anti-K2NiF4-type Ca$_{4}$As$_{2}$O by DFT (r2SCAN) => per-axis rms displacement of Ca atoms from equilibrium at 0 K 0.054 Å, per-axis rms displacement of As atoms from equilibrium at 0 K 0.044 Å, per-axis rms displacement of O atoms from equilibrium at 0 K 0.066 Å